DFT results

When Si(CH₃)₃(OH)* dissociation into Si(CH₃)₂(OH)* and CH₃* on Ru(0001) is calculated with harmonic transition-state theory on r2SCAN+rVV10//rev-vdW-DF2 (remark: the same calculation in rev-vdW-DF2 missed its lab check on barriers), the log10 of the forward rate constant in s⁻¹ at 200 °C is 3.8, the log10 of the forward rate constant in s⁻¹ at 300 °C is 5.1, the log10 of the forward rate constant in s⁻¹ at 400 °C is 6.0, the log10 of the site-normalized backward rate constant in s⁻¹ at unit coverages, 300 °C is -2.8 and the log10 of the reactive sticking coefficient at 300 °C is -2.1.

We ran HSE06 + a hydrogenic model with r2SCAN's band mass on a Sn dopant on an Al site in In₃AlAs₄ [No. 215] (alloy with ordered site occupancies) (remark: spin-orbit coupling matters here, and is left out; this method missed its lab check) and found that its (1+/0) level relative to the valence band maximum is 1.04 eV and its (1+/0) level's depth below the conduction band minimum is 0.00 eV.

When a C atom (in C4H9S; bonded to 2 H, C and S) of reacted BuSH (split into C4H9S (on Mo) and H (on Mo)) on clean Mo(110) (adsorbed at a surface density of 0.89 × 10¹⁴ per cm²) is calculated with r2SCAN ΔSCF on r2SCAN+rVV10 geometries (remark: not checked against measurements; other products may be lower), the core-level C 1s binding-energy shift (relative to C bonded to 2 H, C and S in gaseous BuSH, after adding the adsorbate-free surface's work function) is -1.83 eV, the initial-state part of the C 1s shift (relative to C bonded to 2 H, C and S in gaseous BuSH, after adding the adsorbate-free surface's work function) is 1.05 eV and the final-state (screening) part of the C 1s shift (relative to C bonded to 2 H, C and S in gaseous BuSH, after adding the adsorbate-free surface's work function) is -2.88 eV.

When Ni₂Ge [No. 194] (DFT-r2SCAN optimised crystal structure) is calculated with r2SCAN + Boltzmann transport with a constant mean free path (remark: not checked against measurements; the lattice has imaginary phonons at 295 K in one or more functionals), the transverse ordinary magnetoresistance Δρ/ρ0 (three-axis mean, B × mean free path = 100 T·nm) is 0.74 %, the transverse ordinary magnetoresistance Δρ/ρ0 (three-axis mean, B × mean free path = 1000 T·nm) is 20 %, the longitudinal orbital MR (three-axis average, field × mean free path = 100 T nm) is 0.41 % and the longitudinal orbital MR (three-axis average, field × mean free path = 1000 T nm) is 11 %.

When the etch step (*Si)GeH2Cl → *SiH + GeHCl(g) (GeHCl leaving) on Si(111) surface with each topmost Si atom bonded to one H atom (1.15 nm² supercell) is calculated with HSE06-D3(BJ)//r2SCAN+rVV10 with a CCSD(T) cluster correction (remark: r2SCAN+rVV10 missed its lab check on desorption), the reaction energy to separated products is 1.67 eV.

We ran r²SCAN on w-ZnO:Mg with Mg at 33.3% of cation sites ((0001)-oriented film at -2% biaxial strain, single Zn₃₂Mg₁₆O₄₈ special quasirandom structure) (remark: the same calculation in r2SCAN+rVV10 missed its lab check) and found that its ε∞ (E ⊥ c) is 3.61 and its high-frequency dielectric constant parallel to the c axis is 3.72.

We ran r2SCAN-D4//ωB97X-D3(BJ) on the loss of Cl⁻ from ZrCl(NH₂)₂ on gas-phase electron attachment to leave neutral Zr(NH₂)₂ (remark: not checked against measurements; a ground state's spin is unsure) and found that its thermodynamic energy threshold E_thr at 0 K is 1.98 eV.

We ran r²SCAN on interfacial Co in the Mo(110)/SiO₂(0001) coincidence interface (crystalline SiO₂, α-quartz structure, O-terminated) (substituting for Mo 0.8 Å from the interface plane, one solute atom per 1.19 nm², matched at 17:6 surface cells, rotated by 4.7°, SiO₂ strained by -0.9% and -4.3%) (remark: not checked against measurements; an idealized interface, with no sites tried inside the SiO2; the partner has distorted) and found that its E_seg relative to a substitutional site in bulk Mo (negative if bound) is -0.54 eV.

When interstitial Cu in amorphous TeO₂ (in charge state +1, mean value across supercells) is calculated with PBEsol on r2SCAN geometries (remark: not checked against measurements; a learned potential made the glass), the migration barrier over 10 Å from the lowest-energy site is 0.84 eV.

We ran r2SCAN-D4/SMD//B3LYP-D4 with 12 explicit outer waters on the aqueous equilibrium [Au(H2O)2]⁺ + SO4²⁻ ⇌ [Au(SO4)(H2O)]⁻ + H2O (ligand, in any protonation state: sulfate) (remark: the same calculation in ωB97M-V/SMD missed its lab check; the method's mean absolute error on like measurements is 1.9 log units) and found that its log10 of the stability constant at 25 °C is 3.4.

When F in place of one Sc atom 4.8 Å below the Sc-terminated ScSi(010) surface (axes c < a < b, F relaxes off the site) is calculated with RPBE on rescaled rev-vdW-DF2 geometries (remark: the same calculation in rev-vdW-DF2 missed its lab check on pure metals), the formation energy of substitutional F on the Sc site relative to HF(g) − 1/2 H₂(g) and Sc(s) is 2.58 eV.

We ran rev-vdW-DF2 on r2SCAN+rVV10 geometries on one Fe atom on free-standing graphene with a four-atom hole (one C and its three neighbours) whose 6 rim atoms each carry one H (remark: not checked against measurements) and found that its trans-sheet penetration energy barrier measured from the as-landed position is 0.75 eV.